First-principles data

- In3TaO7(101) (C222_1): r²SCAN IP 7.02 eV
- Nb10Ge7 (P-31m), (20-21) surface: r²SCAN surface energy per unit area 2.00 J m-2
- K3La(O2)3 (P2_13): HSEsol cell volume per atom 15.4 A^3/atom
- InGaTe2(12-32) (R3m): r2SCAN+rVV10 surface energy per unit area 0.30 J m-2
- BiIn2SbS6 (Pmn2_1): r2SCAN+rVV10 mass per unit volume 5.25 g/cm3, signed distance to the hull of all other phases (positive above) 3 meV atom⁻¹, cohesion energy 3.50 eV/atom
- Fe8TiO14 (R3), gap: own, wavelength: 589, thickness: 500: r2SCAN+U calculated absorption onset offset E_onset − E_g 0.18 eV, calculated E_P at the smallest direct gap 0.03 eV, 589 nm refractive index 2.82, birefringence at 589 nm 0.174
- ilmenite-type LiTaO3: HSE calculated energy gap 6.07 eV; vs measured: LiTaO3 (R3c): band gap 4.6 eV
- NbAgHg (Cmme): r²SCAN calculated energy gap 0.00 eV
- Li3PaS4 (P2/c): HSE calculated min. direct gap 2.83 eV, calculated band gap with SOC 2.68 eV
- Ag16PdTa14WO48(10-14) (R-3): r²SCAN surface energy per unit area 1.15 J m-2
- K7NaSn8O12 (R32): the study of doping limits (r2SCAN, against HSE06's band edges) upper limit of the Fermi level under n-type doping, measured down from the CBM 0.72 eV
- CsInF3 (Fm-3m): r²SCAN modulus of rigidity (G) 13 GPa, modulus of elasticity 34 GPa